First-principles data

When an N atom (in NH2; bonded to 2 H, and to Al of the surface) of the adsorbed product of the step NH3 → NH2* + H* (NH3 dissociates at a bond to H) on clean α-Al2O3(0001) surface (θ = 0.73 nm⁻²) is calculated with r2SCAN on r2SCAN+rVV10 geometries (remark: the product may have lower forms), the net Bader charge of the nitrogen atom in the ground state is -1.58 e, the Bader charge of N with the core hole (hole charge included) is -1.35 e and the screening electrons gained by the adsorbate with the core hole (Bader count, which overstates charge transfer) is 0.14. When Hf0.5Zr0.5O2 in the monoclinic P21/c structure, Si content 3.12% of cation sites, uncompensated oxygen-vacancy content 3.12% of oxygen sites (stress-free, Zr16Hf15SiO62 SQS supercell, one configuration) is calculated with r2SCAN+rVV10 (remark: not checked against measurements), the relative energy (polar Pca2_1 phase = 0) is -19.6 meV per formula unit.